| Compound | Case | Theory | Remark | Barrier height to the tetragonal (t) phase [meV per formula unit] |
|---|---|---|---|---|
| polar o-ZrO2 with 12.5% of the cations replaced by La and 3.12% of the O sites left vacant as compensation | film orientation (111), biaxial strain 0%, one Zr28La4O62 SQS, switching path: uniform, via tetragonal | HSE06 on r²SCAN+rVV10 geometries | not checked against measurements; the polar phase is strongly distorted; the tetragonal structure is distorted; the reversed state isn't stable | 8.7 |